Computed values

With strained cells' stresses (r2SCAN+rVV10), we obtain for BeSnSb₂ (I4̄2d) a longitudinal modulus, as AMSET was given it of 100 GPa.

Calculations on Ge₁₃Te₁₀S₃ (R3) (temperature: 300) with derived from AMSET without the carriers' screening of phonons (r2SCAN's bands fitted to HSE06's, with spin-orbit coupling), and from the phonons' Boltzmann equation (r2SCAN+rVV10) yield a peak figure of merit with holes at 300 K for the calculated lattice of 0.48.

With r2SCAN+U, we obtain for MnPtRh₂O₆ (R3) a net moment of 0.00 μB/atom.

Calculations on IrSn₂ (Fm3̄m) with r2SCAN yield a ratio of the second-greatest to the greatest of the three principal plasma energies of 1, a share of sunlight that a flat surface absorbs of 41 %, a transmittance of daylight through a film 10 nm thick of 37 %, a plasmonic quality −ε1/ε2 at 633 nm of 0.22, a reflectance at 633 nm of 49 % and a contrast of the reflectance between polarisations at 633 nm of 0 points.